First-principles data

crystal & symmetry & case & functional & remark & result \\
\hline
Ta$_2$Be & I4/mcm & r²SCAN geometry & HSE06 + Boltzmann transport with a constant mean free path & not checked against measurements & transverse orbital magnetoresistance Δρ/ρ (averaged over three axes, with field times mean free path at 100 T nm) 2.0 %; transverse orbital magnetoresistance Δρ/ρ (averaged over three axes, with field times mean free path at 1000 T nm) 61 %; longitudinal orbital magnetoresistance Δρ/ρ (averaged over three axes, with field times mean free path at 100 T nm) 0.83 %; longitudinal orbital magnetoresistance Δρ/ρ (averaged over three axes, with field times mean free path at 1000 T nm) 16 % \\
oxygen interstitial defect in a-In-Ga-O, In/Ga = 1/5 & - & at a site where it relaxes in charge state 0 to a peroxide ion, with O–Ga bonds of 1.91 and 2.07 Å on one O and 1.98 and 2.29 Å on the other & r2SCAN meta-GGA & a learned potential made the glass; not checked against measurements, and a related check on crystals missed; one site in one model & transition level above valence band (0/-2) 1.14 eV \\
N dangling bond (backed by two Si) near the interface of Si$_3$N$_4$ on Si(001) & - & 3.3 Å into the amorphous Si3N4 from interface 1, total charge 0, reaction: N• + H2 → N-H + H & r2SCAN meta-GGA & one path at one site in one model; an end point may not be fully relaxed; more than one step, with one saddle converged; the path dips below its start; the start differs between HSE06 and r2SCAN; only H's modes are counted; not checked against measurements & zero-point correction to the forward barrier (with hydrogen) -0.134 eV; zero-point correction to the forward barrier (with deuterium) -0.095 eV; zero-point correction to the reverse barrier (with hydrogen) -0.101 eV; zero-point correction to the reverse barrier (with deuterium) -0.072 eV; zero-point correction to the reaction energy (with hydrogen) -0.033 eV; zero-point correction to the reaction energy (with deuterium) -0.023 eV \\
amorphous In-Ga mixed oxide with a molar In-to-Ga ratio of 1:2 & - & O atom (neighbours Ga at 1.81 Å (which has 3 O), Ga at 2.04 Å (5 O), In at 2.19 Å (5 O); 2.83 Å from the defect) at an O vacancy (charge +1; the missing O was bonded to 4 Ga; nearest metals Ga at 1.9 Å, Ga at 2.3 Å, Ga at 2.3 Å, Ga at 2.4 Å and Ga at 3.2 Å) & r2SCAN meta-GGA & a learned potential made the glass; this form is never the stable one in HSE06 & net s spin on the atom (in its PAW sphere) 0.003 electrons; net p spin on the atom (in its PAW sphere) 0.070 electrons \\
pristine Ir(111) & - & C atom (in C9H15Pt; bonded to 3 H and Pt; C-Pt 2.04 Å; one of 2 alike) of the adsorbed product of the step Pt(MeCp)Me3 → C9H15Pt* + H* (Pt(MeCp)Me3 dissociates at a C-H bond of the ring's methyl), adsorption density 0.98 nm⁻² & PBEsol ΔSCF on r2SCAN+rVV10 geometries & its lab check passed, but had no case like this; the product may have lower forms; a charge-transfer final state, so the main line may lie higher & core-level C 1s binding energy (from the Fermi level, calibrated to one measured line) 284.20 eV \\
amorphous Al2O3 with 7.2 OH per nm² & - & bis(ethylcyclopentadienyl)ruthenium adsorbed on a full inhibitor layer of butylphosphonic acid (bound by BuPO3H2 + OH* → PC4H10O3* + H2O; 5.4 per nm²), 1.11 nm² cell & transition-state theory on ωB97M-V//r2SCAN+rVV10 & not checked against measurements; one patch of a glass that a learned potential made; the reference layer relaxed to a lower form; the slab has a lower form; with estimated vibrations & Arrhenius activation energy of molecular desorption (250 °C) 0.74 eV; log10 of the rate constant of molecular desorption in s⁻¹ (150 °C) 9.4; log10 of the rate constant of molecular desorption in s⁻¹ (250 °C) 11.1; log10 of the rate constant of molecular desorption in s⁻¹ (350 °C) 12.2 \\
amorphous In-Ga-Zn-O (In:Ga:Zn = 2:1:3) & - & O atom (bonded to 1 In, 1 Ga and 2 Zn; 3.46 Å from the defect) at an O vacancy holding one H (charge +1; as H on metal; the missing O was bonded to 1 In, 1 Ga and 2 Zn; nearest metals Ga at 1.8 Å, Zn at 2.0 Å, Zn at 2.4 Å, In at 2.6 Å and Zn at 3.5 Å) & HSE06 on r2SCAN geometries & such values missed their lab check; a learned potential made the glass & quadrupole coupling C_Q of ¹⁷O 1.85 MHz \\
the Al-terminated θ-CuAl2(110) / CsCl-type IrAl(110) junction & - & listed from the bottom up, matched at 5:8 surface cells, strained by up to 0.1%, each crystal's close-packed rows turned from the last one's by 22° & PBEsol + SOC + Landauer transport & the same calculation in r2SCAN missed its lab check on sharp joins of pure metals; an idealized interface; may not be converged; a lower structure may exist & specific resistance 5.02 fΩ m²; mean electron reflection probability (incident from the lower CuAl2) 85.0 %; mean electron reflection probability (incident from the upper IrAl) 54.0 %; Landauer conductance per area 0.1384 ×10¹⁵ S/m² \\
gaseous GaHEt & - & name: ethylhydridogallium & B2GP-PLYP-D3(BJ)//ωB97X-D3(BJ) & not checked against measurements & vertical ionization energy 7.26 eV; adiabatic ionization energy 6.28 eV; vertical electron affinity 0.58 eV; adiabatic electron affinity 1.00 eV; anion vertical detachment energy 1.31 eV \\
monoclinic HfO$_2$ & - & $\mathrm{Fe_{i}}$ center, spin-3/2 center with charge +3 and approximate inversion symmetry (C$_i$) & HSE06 hybrid DFT & - & net spin on all the Fe atoms 2.79 electrons; net spin on all the Hf atoms -0.01 electrons; net spin on all the O atoms 0.21 electrons \\
gas-phase reaction RuF2 → RuF + F & - & - & PBE0-D3(BJ) & not checked against measurements; spin-orbit coupling is treated only roughly & bond dissociation enthalpy at 298 K 512.8 kJ/mol; reaction entropy at 298 K and 1 bar 129 J/(mol K) \\
interstitial O in amorphous In-Ga-Zn-O with an In:Ga:Zn atomic ratio of 4:1:1 & - & O_a–O_b peroxo species when q = 0, r(O_a–In) = 2.12, 2.29 Å, r(O_b–Ga) = 2.07 Å, r(O_b–In) = 2.17, 2.49 Å & HSE06 (relaxed in HSE06) & a learned potential made the glass; not checked against measurements, and a related check on crystals missed; one site in one model; includes a lasting rearrangement of the glass & transition level below conduction band (-1/-2) 1.14 eV; transition level above valence band (0/-2) 1.45 eV; transition level above valence band (-1/-2) 1.16 eV \\